Calculated properties

rev-vdW-DF2 on r2SCAN+rVV10 geometries run on amorphous Si4O5N2 network, one H2 molecule, at the bottleneck of one simulation cell, within a ring of 7 Si, 3 N and 4 O, centered 2.16 Å from the nearest atom of the unperturbed glass, shortest contact H···O 2.17 Å (remark: not checked against measurements; a learned potential made the glass; the top is approximate, as no saddle converged) finished: activation energy for permeation, from the gas phase to the top of the easiest path through the glass = 0.68 eV, diffusion barrier (highest point on the lowest-barrier path through the glass, relative to the lowest-energy site) = 0.79 eV
rev-vdW-DF2 on r2SCAN+rVV10 geometries run on densified amorphous SiO2, one Xe atom, at one cell's bottleneck, in a ring of 9 Si and 9 O atoms, centred 1.83 Å from the nearest atom of the undisturbed glass, closest contact Xe to O 2.68 Å (remark: not checked against measurements; the glass is a bond-switching model) finished: activation energy for permeation, from the gas phase to the top of the easiest path through the glass = 5.56 eV, diffusion barrier (highest point on the lowest-barrier path through the glass, relative to the lowest-energy site) = 4.30 eV
PBE0-D3(BJ) on r2SCAN+rVV10 geometries run on fluorosilicate glass (SiOF) with 7% F (modelled as Si36F8O68), one H2O molecule (remark: not checked against measurements; the glass is a bond-switching model; in some cells one of the path's saddles is unconfirmed, so the barrier may be too low) finished: overall permeation barrier along the optimal minimum-energy path (MEP) through the glass, referenced to the isolated gas species (5-cell median) = 0.06 eV, migration barrier from the lowest-energy site to the highest saddle point on the most favorable path through the glass, median across 5 simulation cells = 0.48 eV
r2SCAN+rVV10 run on amorphous Nb2O5 network, one Ne atom (remark: not checked against measurements; a learned potential made the glass; in some cells the top is approximate, as no saddle converged) finished: overall permeation barrier along the optimal minimum-energy path (MEP) through the glass, referenced to the isolated gas species (5-cell median) = 0.80 eV, ZPE-corrected Ea for permeation (energy maximum on the lowest-barrier route through the amorphous solid, relative to the free gaseous permeant, median of 5 cells) = 0.83 eV, migration barrier from the lowest-energy site to the highest saddle point on the most favorable path through the glass, median across 5 simulation cells = 0.96 eV, diffusion barrier height ΔE‡ + ΔZPE (highest point of the easiest path through the glass minus the lowest site, median of 5 cells) = 0.98 eV
rev-vdW-DF2 on r2SCAN+rVV10 geometries run on BPSG dielectric containing three boron and two phosphorus atoms per 14 silicon atoms (represented by Si28B6P4O75), one CH4 molecule, at the diffusion bottleneck of one supercell, ring containing 7 Si, 1 B, 3 P and 11 O, centred 2.22 Å from the nearest atom of the undistorted network, closest approach H···O 2.15 Å (remark: not checked against measurements; the glass is a bond-switching model) finished: activation energy for permeation, from the gas phase to the top of the easiest path through the glass = 1.00 eV, diffusion barrier (highest point on the lowest-barrier path through the glass, relative to the lowest-energy site) = 1.25 eV
r2SCAN on r2SCAN+rVV10 geometries run on amorphous SiOCN with 11% H (modelled as Si40O40N18C10H14), one NH3 molecule, at one cell's bottleneck, in a ring of 10 Si, 4 C and 6 O atoms, centred 1.13 Å from the nearest atom of the undisturbed glass, closest contact H to H 1.95 Å (remark: not checked against measurements; the glass is a bond-switching model) finished: activation energy for permeation, from the gas phase to the top of the easiest path through the glass = 0.78 eV, diffusion barrier (highest point on the lowest-barrier path through the glass, relative to the lowest-energy site) = 1.21 eV
rev-vdW-DF2 on r2SCAN+rVV10 geometries run on hydrogenated amorphous silicon carbonitride (SiCN:H) with 21% H (modelled as Si46N32C26H28), one CO molecule, at one cell's bottleneck, in a ring of 11 Si, 7 C and 4 N atoms, centred 1.87 Å from the nearest atom of the undisturbed glass, closest contact O to H 2.07 Å (remark: not checked against measurements; the glass is a bond-switching model; for the intact gas, which may also react with the glass) finished: activation energy for permeation, from the gas phase to the top of the easiest path through the glass = 0.58 eV
r2SCAN+rVV10 run on amorphous Si42C10O64 cell representing H-free SiOC with 9 at.% C, one triplet O2 molecule, passing through a ring of 10 Si, 1 C and 9 O at one cell's bottleneck, centered 2.35 Å from the nearest atom of the glass before gas insertion, closest approach O to O 2.49 Å (remark: not checked against measurements; the glass is a bond-switching model; the search can miss sites where the gas takes an electron or reacts) finished: activation energy for permeation, from the gas phase to the top of the easiest path through the glass = 0.31 eV, diffusion barrier (highest point on the lowest-barrier path through the glass, relative to the lowest-energy site) = 0.63 eV, permeation-barrier zero-point correction ΔE_ZPE = 0.04 eV
PBE0-D3(BJ) on r2SCAN+rVV10 geometries run on amorphous phosphosilicate with a 1:8 phosphorus-to-silicon atom ratio (represented by Si32P4O74), one NO molecule, at the bottleneck of one simulation cell, within a ring of 9 Si, 1 P and 10 O, centered 2.25 Å from the nearest atom of the unperturbed glass, shortest contact N···O 2.37 Å (remark: not checked against measurements; the glass is a bond-switching model; the search can miss sites where the gas takes an electron or reacts) finished: activation energy for permeation, from the gas phase to the top of the easiest path through the glass = 0.69 eV, diffusion barrier (highest point on the lowest-barrier path through the glass, relative to the lowest-energy site) = 0.92 eV
rev-vdW-DF2 on r2SCAN+rVV10 geometries run on amorphous Si44N62H26 (a model of SiN:H at 20 at.% H concentration), one triplet O2 molecule (remark: not checked against measurements; the glass is a bond-switching model; the search can miss sites where the gas takes an electron or reacts; for the intact gas, which may also react with the glass; may be too low, as a cell with no path isn't counted; in some cells the gas is partly an ion, which semilocal DFT favours, or some of the gas's spin passes to the glass) finished: overall permeation barrier along the optimal minimum-energy path (MEP) through the glass, referenced to the isolated gas species (4-cell median) = 1.82 eV, migration barrier from the lowest-energy site to the highest saddle point on the most favorable path through the glass, median across 4 simulation cells = 1.68 eV
PBE0-D3(BJ) on r2SCAN+rVV10 geometries run on amorphous HfSiO4 network, one H2 molecule (remark: not checked against measurements; a learned potential made the glass; in some cells the top is approximate, as no saddle converged) finished: overall permeation barrier along the optimal minimum-energy path (MEP) through the glass, referenced to the isolated gas species (5-cell median) = 0.53 eV, migration barrier from the lowest-energy site to the highest saddle point on the most favorable path through the glass, median across 5 simulation cells = 0.72 eV
r2SCAN+rVV10 run on amorphous Si3N4 network, one Kr atom, at one supercell's bottleneck, ringed by 7 Si and 7 N atoms and centred 1.59 Å from the nearest atom of the empty host, with a closest Kr–N contact of 2.48 Å (remark: not checked against measurements; a learned potential made the glass; bonds of the glass change) finished: activation energy for permeation, from the gas phase to the top of the easiest path through the glass = 9.62 eV, diffusion barrier (highest point on the lowest-barrier path through the glass, relative to the lowest-energy site) = 7.76 eV, permeation-barrier zero-point correction ΔE_ZPE = 0.02 eV
r2SCAN+rVV10 run on hydrogenated amorphous silicon carbide (SiC:H) with 42% H (modelled as Si40C44H60), one CO2 molecule, at one cell's bottleneck, centred 1.73 Å from the nearest atom of the undisturbed glass, closest contact O to H 2.02 Å (remark: not checked against measurements; the glass is a bond-switching model; for the intact gas, which may also react with the glass) finished: activation energy for permeation, from the gas phase to the top of the easiest path through the glass = 1.08 eV, diffusion barrier (highest point on the lowest-barrier path through the glass, relative to the lowest-energy site) = 1.31 eV, permeation-barrier zero-point correction ΔE_ZPE = 0.04 eV
rev-vdW-DF2 on r2SCAN+rVV10 geometries run on Si27C18O45H54 supercell representing low-k OSG (SiCOH) with 2 terminal methyls per 3 Si, one N2 molecule (remark: not checked against measurements; the glass is a bond-switching model; in some cells the top is approximate, as no saddle converged, or the gas only turns or shifts at the saddle, or what the saddle joins is unconfirmed, or one of the path's saddles is unconfirmed, so the barrier may be too low) finished: overall permeation barrier along the optimal minimum-energy path (MEP) through the glass, referenced to the isolated gas species (5-cell median) = 0.25 eV, migration barrier from the lowest-energy site to the highest saddle point on the most favorable path through the glass, median across 5 simulation cells = 0.46 eV
rev-vdW-DF2 on r2SCAN+rVV10 geometries run on carbon-doped oxide (SiCOH) with one CH3 for every three Si (amorphous Si30C10O55H30 model), one NO molecule, bottleneck of one cell, d(center–nearest atom) = 1.8 Å in the unperturbed host, guest–host d_min = 2.44 Å for O···H (remark: not checked against measurements; the glass is a bond-switching model; the search can miss sites where the gas takes an electron or reacts; the top is approximate, as no saddle converged) finished: activation energy for permeation, from the gas phase to the top of the easiest path through the glass = 0.01 eV, diffusion barrier (highest point on the lowest-barrier path through the glass, relative to the lowest-energy site) = 0.28 eV
rev-vdW-DF2 on r2SCAN+rVV10 geometries run on hydrogenated a-Si containing 10 atomic percent hydrogen (represented by H12Si108), one Ar atom, passing through the 11-membered silicon ring at one cell's bottleneck, centered 0.77 Å from the nearest atom of the glass before gas insertion, closest approach Ar to H 2.27 Å (remark: not checked against measurements; a learned potential made the glass) finished: activation energy for permeation, from the gas phase to the top of the easiest path through the glass = 2.87 eV, diffusion barrier (highest point on the lowest-barrier path through the glass, relative to the lowest-energy site) = 2.33 eV